First-principles data

At the ωB97M-V//ωB97X-D3(BJ) level, the gas-phase dissociative electron attachment e⁻ + AlMe2(NC4H8) → AlMe2⁻ + NC4H8 (ligand: pyrrolidino) (remark: not checked against measurements) shows a thermochemical reaction threshold ΔE(0 K) of 3.18 eV.

At the r²SCAN level, Bi_Y in cubic Y₂O₃ (yttrium site having 6 oxygen neighbours, mean distance 2.28 Å, excess of spin-up over spin-down worth 1 μB at charge -1 and 0 μB at charge -2, charge -2 relaxed to a metastable form) (remark: one charge is never the lowest (negative U); this method missed its lab check) shows a (−/2−) CTL above the VBM of 3.94 eV and a (−/2−) CTL below the CBM of 0.73 eV.

According to RPBE on rescaled r2SCAN geometries, the V_Ni–O complex in NiSi₂ in Fm3̄m, cubic (oxygen absorbed from gaseous O₂ at a site bordered by 2 Si, counting the cost of creating the vacancy by moving one Ni to its elemental phase) (remark: not checked against measurements) has a dissolution energy neglecting zero-point vibrations of 0.57 eV and an energy of dissolution (r2SCAN ZPVE included) of 0.61 eV.

According to HSE06 (partly with r2SCAN force constants) + T-matrix and Boltzmann transport, P_Zn in cubic ZnSe (defects of charge +1 at 1 × 10²⁰ cm⁻³, no scattering by free electrons or holes) (remark: the same calculation in r2SCAN missed its lab check on dopants that give free carriers; the defect's scattering is probably a little low; from a small supercell, whose images affect the defect strongly; rough, as an atom is too loosely held to be harmonic) has a 200 K lattice thermal conductivity of 8.95 W m-1 K-1, a 400 K lattice thermal conductivity of 5.79 W m-1 K-1 and a 600 K lattice thermal conductivity of 4.16 W m-1 K-1.